PET-OMAD-S+D3(BJ) (machine-learned potential) run on ordered In0.5Ga0.5Se0.5Te0.5 (space group R3m) finished: minimum optical phonon frequency ω_min at the Γ point (imaginary modes negative) = 15.63 cm⁻¹